With r2SCAN+rVV10, we obtain for AsO₄P (#62) (at 300 K) a wavenumber below which vibrational modes carry 50% of the heat current of 66 cm^-1 and a wavenumber below which vibrational modes carry 90% of the heat current of 234 cm^-1.

With r²SCAN, we obtain for BeCu₂S₄Sn (#121) (at 600 K) a wavenumber below which vibrational modes carry 50% of the heat current of 39 cm^-1 and a wavenumber below which vibrational modes carry 90% of the heat current of 74 cm^-1.

Calculations on MnCr2Se4 (C2/m) (at 300 K) with r²SCAN yield a wavenumber below which vibrational modes carry 50% of the heat current of 63 cm^-1 and a wavenumber below which vibrational modes carry 90% of the heat current of 130 cm^-1.

Calculations on Ag₂MnS₄Sn (#121) (at 300 K) with r²SCAN yield a wavenumber below which vibrational modes carry 50% of the heat current of 37 cm^-1 and a wavenumber below which vibrational modes carry 90% of the heat current of 138 cm^-1.

With r2SCAN+rVV10, we obtain for GeKLaS₄ (#4) (at 300 K) a wavenumber below which vibrational modes carry 50% of the heat current of 31 cm^-1 and a wavenumber below which vibrational modes carry 90% of the heat current of 151 cm^-1.

With r²SCAN, we obtain for Cd₂CuO₈P₂ (#2) (at 600 K) a wavenumber below which vibrational modes carry 50% of the heat current of 48 cm^-1 and a wavenumber below which vibrational modes carry 90% of the heat current of 189 cm^-1.

Calculations on MoSe₁₆W₇ (#187) (at 600 K) with r2SCAN+rVV10 yield a wavenumber below which vibrational modes carry 50% of the heat current of 60 cm^-1 and a wavenumber below which vibrational modes carry 90% of the heat current of 104 cm^-1.

With r2SCAN+rVV10, we obtain for copper tungsten selenide (#121) (at 600 K) a wavenumber below which vibrational modes carry 50% of the heat current of 39 cm^-1 and a wavenumber below which vibrational modes carry 90% of the heat current of 83 cm^-1.

With r²SCAN, we obtain for O₃SbY₃ (#12) (at 300 K) a wavenumber below which vibrational modes carry 50% of the heat current of 51 cm^-1 and a wavenumber below which vibrational modes carry 90% of the heat current of 198 cm^-1.

Calculations on SnGeSe2 (Pmc21) (at 600 K) with r2SCAN+rVV10 yield a wavenumber below which vibrational modes carry 50% of the heat current of 39 cm^-1 and a wavenumber below which vibrational modes carry 90% of the heat current of 97 cm^-1.

Calculations on CuInO₈W₂ (#15) (at 300 K) with r²SCAN yield a wavenumber below which vibrational modes carry 50% of the heat current of 53 cm^-1 and a wavenumber below which vibrational modes carry 90% of the heat current of 274 cm^-1.

Calculations on Se₂SmTl (#166) (at 300 K) with r2SCAN+rVV10 yield a wavenumber below which vibrational modes carry 50% of the heat current of 37 cm^-1 and a wavenumber below which vibrational modes carry 90% of the heat current of 143 cm^-1.

With r²SCAN, we obtain for GeTa2O6 (Cc) (at 300 K) a wavenumber below which vibrational modes carry 50% of the heat current of 49 cm^-1 and a wavenumber below which vibrational modes carry 90% of the heat current of 150 cm^-1.

Calculations on yttrium ultraphosphate (#15) (at 300 K) with r²SCAN yield a wavenumber below which vibrational modes carry 50% of the heat current of 39 cm^-1 and a wavenumber below which vibrational modes carry 90% of the heat current of 205 cm^-1.

Calculations on lutetium oxysulphide (#164) (at 600 K) with r²SCAN yield a wavenumber below which vibrational modes carry 50% of the heat current of 69 cm^-1 and a wavenumber below which vibrational modes carry 90% of the heat current of 155 cm^-1.

Calculations on N₂O₃Zr₃ (#63) (at 300 K) with r²SCAN yield a wavenumber below which vibrational modes carry 50% of the heat current of 70 cm^-1 and a wavenumber below which vibrational modes carry 90% of the heat current of 211 cm^-1.

Calculations on CuLa₂S₅Ti (#36) (at 300 K) with r²SCAN yield a wavenumber below which vibrational modes carry 50% of the heat current of 44 cm^-1 and a wavenumber below which vibrational modes carry 90% of the heat current of 107 cm^-1.

Calculations on FeNbNi₂O₆ (#146) (at 600 K) with r2SCAN+U yield a wavenumber below which vibrational modes carry 50% of the heat current of 75 cm^-1 and a wavenumber below which vibrational modes carry 90% of the heat current of 198 cm^-1.

With r²SCAN, we obtain for BaO₅PtSm₂ (#127) (at 600 K) a wavenumber below which vibrational modes carry 50% of the heat current of 63 cm^-1 and a wavenumber below which vibrational modes carry 90% of the heat current of 383 cm^-1.

Calculations on InGa2As3 (Cc) (at 600 K) with r2SCAN+rVV10 yield a wavenumber below which vibrational modes carry 50% of the heat current of 41 cm^-1 and a wavenumber below which vibrational modes carry 90% of the heat current of 113 cm^-1.

With r2SCAN+U, we obtain for CoLaO₆Se (#149) (at 600 K) a wavenumber below which vibrational modes carry 50% of the heat current of 86 cm^-1 and a wavenumber below which vibrational modes carry 90% of the heat current of 350 cm^-1.

Calculations on YAuO3 (P21/m) (at 600 K) with r²SCAN yield a wavenumber below which vibrational modes carry 50% of the heat current of 73 cm^-1 and a wavenumber below which vibrational modes carry 90% of the heat current of 217 cm^-1.

With r²SCAN, we obtain for Th2O(PO4)2 (Cmce) (at 300 K) a wavenumber below which vibrational modes carry 50% of the heat current of 46 cm^-1 and a wavenumber below which vibrational modes carry 90% of the heat current of 166 cm^-1.

With r²SCAN, we obtain for chalcopyrite GaInP₂ (at 300 K) a wavenumber below which vibrational modes carry 50% of the heat current of 54 cm^-1 and a wavenumber below which vibrational modes carry 90% of the heat current of 98 cm^-1.

With r2SCAN+rVV10, we obtain for As₄CdIn₂Si (#121) (at 600 K) a wavenumber below which vibrational modes carry 50% of the heat current of 31 cm^-1 and a wavenumber below which vibrational modes carry 90% of the heat current of 81 cm^-1.

Calculations on inverse trirutile Cr₂O₆W (at 600 K) with r2SCAN+U yield a wavenumber below which vibrational modes carry 50% of the heat current of 80 cm^-1 and a wavenumber below which vibrational modes carry 90% of the heat current of 253 cm^-1.

Calculations on Al₂GeO₅ (#63) (at 600 K) with r²SCAN yield a wavenumber below which vibrational modes carry 50% of the heat current of 93 cm^-1 and a wavenumber below which vibrational modes carry 90% of the heat current of 441 cm^-1.

With r²SCAN, we obtain for B₁₃C₂ (#166) (at 300 K) a wavenumber below which vibrational modes carry 50% of the heat current of 173 cm^-1 and a wavenumber below which vibrational modes carry 90% of the heat current of 334 cm^-1.

Calculations on Ca₅Ge₂P₆ (#55) (at 300 K) with r²SCAN yield a wavenumber below which vibrational modes carry 50% of the heat current of 67 cm^-1 and a wavenumber below which vibrational modes carry 90% of the heat current of 159 cm^-1.

With r²SCAN, we obtain for IrO₆SnSr (#163) (at 600 K) a wavenumber below which vibrational modes carry 50% of the heat current of 55 cm^-1 and a wavenumber below which vibrational modes carry 90% of the heat current of 123 cm^-1.

With r²SCAN, we obtain for Al₅As₃Se₃ (#25) (at 300 K) a wavenumber below which vibrational modes carry 50% of the heat current of 58 cm^-1 and a wavenumber below which vibrational modes carry 90% of the heat current of 127 cm^-1.

With r²SCAN, we obtain for zinc blende gallium monophosphide (at 300 K) a wavenumber below which vibrational modes carry 50% of the heat current of 69 cm^-1 and a wavenumber below which vibrational modes carry 90% of the heat current of 119 cm^-1.